| Formula | Case | Method | Remark | Isotropic C-13 hyperfine coupling of the atom with the largest spin density, charge state -1 [MHz] |
|---|---|---|---|---|
| C_i near the SiO2/4H-SiC(0001) and (000-1) interfaces (structure model 3) | 0.9 Å into the amorphous SiO2 from interface 1, the Si face, (0001), of 4H-SiC against SiO2, bonded to 1 C + 1 H at charge +2, bonded to 1 C + 1 H + 1 Si at charge -2 | HSE06 | one site in one model; the defect moves or rebonds away from this site; this method missed its lab check | 96.9 |